Simulation summary

We ran HSE06 on a phosphorus dopant on a nitrogen site in hexagonal GaN (charge +1, spin 1/2, about C1 symmetry, nucleus: P with 4 Ga at 2.23 to 2.29 Å, part of the defect and with the most spin) and found that its spin density integrated over the atom's Voronoi cell is 0.351 electrons, its l = 0 projected spin population in the atom's PAW sphere is 0.005 electrons, its N$_p$↑ − N$_p$↓ in the atom's PAW sphere is 0.224 electrons and its d-projected spin magnetization within the atom's PAW sphere is 0.002 electrons.